First-principles data

| formula | case | functional | remark | Bader charge of the reacting Cu atom at the transition state [e] | Bader charge of the reacting S atom at the transition state [e] | Bader charge of the reacting F atom at the transition state [e] |
|---|---|---|---|---|---|---|
| bare Cu(111) surface | etch step SF6(g) → F (on 2 Cu) + F (on 3 Cu) + SF4 (on 1 Cu), where the SF4 is held only through its F, with no bond from its S to the surface (SF6 breaking its S-F bond), surface area of 0.88 nm² per cell | r2SCAN+rVV10 | a structure isn't fully relaxed | 0.11 | 3.23 | -0.60 |